Computed values

With r2SCAN+SOC, we obtain for the (110) surface of Cu1 Sb1 Sn1 [No. 216] (9.1 Å thick film) a vacuum work function of 4.55 eV. With r2SCAN, we obtain for the (010) surface of AgSnCrSe3 [Cmcm] (21.5 Å film) a vacuum work function of 4.72 eV. Calculations on the (001) surface of C3 Nb2 V2 [No. 12] (10.0 Å thick film) with r2SCAN yield a vacuum work function of 3.80 eV. With HSE06, we obtain for the (110) surface of Au3 Pd4 [No. 71] (11.4 Å thick film) a vacuum work function of 5.41 eV. With r2SCAN, we obtain for a film, in (110) orientation, of Si2 Y1 (approximately 8 Å thick, with La on the outermost Y sites) a vacuum work function of 3.37 eV. With PBEsol, we obtain for a film, in (10-10) orientation, of Ca2 Cu3 (approximately 11 Å thick, with Li on the outermost Ca sites) a vacuum work function of 3.58 eV. Calculations on the (100) surface of B1 Ca1 N1 Ru1 [No. 129] (7.1 Å thick film) with r2SCAN yield a vacuum work function of 3.59 eV. Calculations on a film, in (10-10) orientation, of As2 Cu1 Zr6 (~13 Å thick, indexed on the ordered crystal's axes, outermost Zr replaced by Nb) with PBEsol yield a vacuum work function of 3.91 eV. With PBEsol, we obtain for the (10-10) surface of Nb2 Ru1 [No. 164] (11.7 Å thick film) a vacuum work function of 4.00 eV. With r2SCAN+SOC, we obtain for the (010) surface of Ge2 Pd1 Sr2 [No. 12] (8.8 Å thick film) a vacuum work function of 2.92 eV. Calculations on the (10-11) surface of Au2 Ca4 Ge1 [No. 166] (8.6 Å thick film) with HSE06 yield a vacuum work function of 2.62 eV. Calculations on the (11-20) surface of Ni1 S6 Ti3 [No. 148] (8.6 Å thick film) with r2SCAN yield a vacuum work function of 5.48 eV. Calculations on the (11-20) surface of Y4SnC2Bi [P-6m2] (9.0 Å film) with HSE06 yield a vacuum work function of 2.60 eV. With HISS, we obtain for a (001) film of ZrGa2Al3 (about 12 Å thick (on the ordered crystal's own axes), with Ge for the outermost Al) a vacuum work function of 4.16 eV. Calculations on N$_\text{O}$ in a sheet of Br2 Cd1 O2 Sn2 (25% N substitution) with LAK yield a vacuum work function of 5.73 eV. Calculations on the (001) surface of Mn2 Ni1 Pt6 [No. 69] (11.6 Å thick film) with HSE06 (remark: not the ground state; doubtful) yield a vacuum work function of 5.02 eV. With HSEsol, we obtain for the (110) surface of Ti4Ga5Sn [P4/m] (17.9 Å film) a vacuum work function of 3.63 eV. With HISS, we obtain for the (100) surface of orthorhombic SrNbO$_3$ (8.5 Å thick film) a vacuum work function of 2.69 eV. Calculations on a free-standing 2D crystal of 1T-Ta$_2$CS$_2$ (1L) with HSE12 (remark: doubtful) yield a vacuum work function of 5.61 eV. Calculations on the (110) surface of MnCu2Al Heusler alloy [Fm-3m] (6.2 Å film) with PBEsol yield a vacuum work function of 4.59 eV. With HSEsol, we obtain for the (010) surface of Mg5 O6 V1 [No. 12] (13.4 Å thick film) (remark: doubtful: the k-mesh, or the interpolation on it, may be too coarse) a vacuum work function of 2.94 eV. With HSE06, we obtain for the (10-10) surface of Sc3GaO [P63/mmc] (5.3 Å film) a vacuum work function of 3.95 eV. Calculations on a free-standing 2D crystal of Mo1 Se1 Te3 Ti1 [No. 12] (2 ML) with LDA yield a vacuum work function of 5.44 eV. Calculations on the (10-10) surface of Ag2 In3 La3 Rh1 [No. 189] (6.5 Å thick film) with PBEsol yield a vacuum work function of 2.68 eV. With HSE06, we obtain for the (110) surface of In3 Pt1 Y4 [No. 123] (7.5 Å thick film) a vacuum work function of 3.63 eV. With HSE12s, we obtain for a free-standing 2D crystal of S2 Sn1 Te2 W1 [No. 8] (1L) (remark: doubtful) a vacuum work function of 5.41 eV. With LDA, we obtain for the (001) surface of epsilon-Ti2N [P42/mnm] (7.5 Å film) a vacuum work function of 3.41 eV. Calculations on a film, in (100) orientation, of Au1 Pd1 Sb2 Sn6 (~12 Å thick, indexed on the ordered crystal's axes, outermost Sn replaced by In) with HSE06 (remark: doubtful: the cells may differ in a second way, such as a distortion that only some of them made, so their differences needn't come from the stated change) yield a vacuum work function of 4.05 eV. Calculations on the (110) surface of Ag8 Sc1 [No. 139] (6.1 Å thick film) with HSE06 yield a vacuum work function of 4.19 eV. With r2SCAN+D3(BJ)-ATM+SOC, we obtain for the (001) surface of ScHf4N4 [I4/m] (4.5 Å film) a vacuum work function of 2.51 eV. With PBEsol, we obtain for the (110) surface of WMn2Si [Fm-3m] (6.1 Å film) a vacuum work function of 4.82 eV. With PBEsol, we obtain for a film, in (001) orientation, of Fe1 Ir3 Ru1 (~10 Å thick, indexed on the ordered crystal's axes, outermost Ir replaced by Pd) a vacuum work function of 5.09 eV.